| compound | system | theory | remark | ΔE_ZPE of the intrinsic activation barrier (adsorbed state → TS) [eV] | ZPE correction to the transition state energy, referenced to the separated reactants [eV] |
|---|---|---|---|---|---|
| bare silicon (001) wafer surface, 2×1 reconstructed | reaction Si(SiH3)4(g) → Si(SiH3)3* + SiH3* (dissociative adsorption; the two halves go to facing atoms of two dimer rows) at whichever two nearby dimer atoms give the lowest path (bare Si and bare Si), cell cross-section 2.36 nm² parallel to the surface | r²SCAN+rVV10 | other bonds change too; the saddle covers only part of the step; the saddle may be that of another motion | 0.00 | -0.02 |